Ca8Ni3Pt (space group Pm), -0.8% [001] uniaxial strain
functional: PBEsol
density of states within about 0.4 eV of the Fermi level: 0.728 states/eV per atom
energy relative to the unstrained cell: 0.243 meV/atom
uniaxial stress, positive in tension: -0.307 GPa